Computed values

With PBEsol, we obtain for ScNi (Pm$\bar{3}$m, no. 221) a magnetic moment of 0.00 μB per atom.